Calculated properties

| formula | space group | theory | net magnetization [μ_B/atom] |
|---|---|---|---|
| Hf2 Lu1 Pt3 Sn3 | I-4m2, #119 | DFT-PBE | 0.00 |